Computed values

Q: What does r2SCAN give for Ti5MnCo4 (P4/mmm)?
A: The nearest neighbours (Ti–Mn) is 2.55 Å and the nearest neighbours (Ti–Co) is 2.56 Å.

Task: estimate the r2SCAN result for Hf5AuZn4 (P4/mmm).
Answer: nearest neighbours (Hf–Zn) 2.84 Å and nearest neighbours (Hf–Au) 2.93 Å

Task: estimate the r2SCAN result for BaCm$_{2}$Si$_{3}$O$_{10}$ (P2$_{1}$/m).
Answer: field gradient Vzz (Ba) 7.91 ×10²¹ V/m², field gradient's asymmetry (Ba) 0.09, quadrupole coupling size (Ba) 45.1 MHz and highest NQR line (Ba) 22.6 MHz

Task: estimate the r2SCAN+rVV10 result for C$_{5}$H$_{8}$N$_{2}$O$_{3}$ (P2$_{1}$).
Answer: elastic constant (C46) 5.9 GPa

Task: estimate the r2SCAN+rVV10 result for MnN2S2 (P-1).
Answer: bulk over shear modulus 1.64, longitudinal sound speed 3.73 km/s, transverse sound speed 2.16 km/s, mean sound speed 2.40 km/s, Debye temperature 270 K and minimum lattice thermal conductivity 0.64 W/(m K)

Task: estimate the r2SCAN + SOC result for C$_{8}$H$_{3}$F$_{2}$NO (P2$_{1}$2$_{1}$2$_{1}$).
Answer: valence spin splitting 0.00 meV and conduction spin splitting 0.00 meV

Q: What does r2SCAN give for Ag$_{7}$CaGa$_{5}$ (Imm2)?
A: The states at the Fermi level is 0.30 per eV per atom.

Task: estimate the r2SCAN result for AlHf$_{2}$Ir$_{2}$ (Immm).
Answer: formation energy -0.95 eV/atom

Q: What does r2SCAN+rVV10 give for Bi$_{2}$SeY$_{3}$ (Immm)?
A: The field gradient Vzz (Bi) is -1.55 ×10²¹ V/m², the field gradient's asymmetry (Bi) is 0.10, the quadrupole coupling size (Bi) is 15.8 MHz, the highest NQR line (Bi) is 2.63 MHz, the field gradient Vzz (Se) is -2.72 ×10²¹ V/m² and the field gradient's asymmetry (Se) is 0.08.

Q: What does r2SCAN give for SrCuTeO5 (C2/c)?
A: The energy above hull is 55 meV/atom, the cohesive energy is 4.38 eV/atom, the density is 5.70 g/cm³ and the formation energy with spin-orbit coupling is -1.600 eV/atom.

Task: estimate the r2SCAN result for Au$_{2}$Ga$_{2}$GdZr (P-6m2).
Answer: plasma frequency 3.84 eV, rms Fermi velocity 5.17 ×10⁵ m/s, resistivity times mean free path 18.8 ×10⁻¹⁶ Ω m², lowest plasma frequency 3.64 eV, highest plasma frequency 4.20 eV and resistivity times mean free path along best axis 13.7 ×10⁻¹⁶ Ω m²

Q: What does r2SCAN+rVV10 shifted to the HSE06 gap give for CsRb2TaPo4 (I-42m)?
A: The calculated onset above band gap is 0.05 eV, the onset of direct absorption at 10 per μm is 2.24 eV, the direct absorption at 589 nm is 7.7 per μm and the efficiency of an ideal solar cell 0.5 μm thick by direct absorption is 27.1 %.